CaZnMn4Se8 (F-43m, #216) by PW91 (remark: not the ground state) → calculated E_gap 0.00 eV